First-principles data

## NbFeP (Pnma)
mBEEF results
near-Fermi-level density of states (DOS, window half-width ≈ 0.4 eV): 0.387 states/eV per atom